formula & case & method & remark & (0/-1) charge transition level above the VBM of GaN [eV] & (-1/-2) charge transition level above the VBM of GaN [eV] & (-2/-3) charge transition level above the VBM of GaN [eV] \\
\hline
a Ga vacancy near the interface of SiO2 on the polar faces of GaN & 3.3 Å into the GaN from interface 1, the Ga face, (0001), of GaN against SiO2 & HISS & one site in one model; the same calculation in HSE06 missed its lab check & 1.51 & 2.12 & 2.69 \\